First-principles data

crystal	symmetry	system	functional	remark	isotropic ²⁷Al hyperfine coupling a [MHz]	axial ²⁷Al hyperfine coupling b (A∥ = a + 2b) [MHz]
w-AlN	-	Ge<sub>Al</sub>-Ca<sub>Al</sub> pair, charge +1, spin 1/2, about C1 symmetry, nucleus: Al with 4 N at 1.86 to 1.90 Å, 1.9 Å from the atom with the most spin, the lower in isotropic coupling's size of 2 such	r2SCAN on HSE06 geometries	the isotropic part lacks core polarization	-26.3	0.52
θ-Al<sub>2</sub>O<sub>3</sub>	C2/m	H<sub>i</sub>-V<sub>O</sub> pair, charge 0, spin 1/2, on the O site with 3 Al at a mean 1.79 Å, about Cs symmetry, nucleus: Al with 1 H at 1.72 Å and 5 O at 1.85 to 2.01 Å, 3.37 Å from the atom with the most spin	DFT-HSE06	this charge is never the stable one; the isotropic part lacks core polarization	238	14.0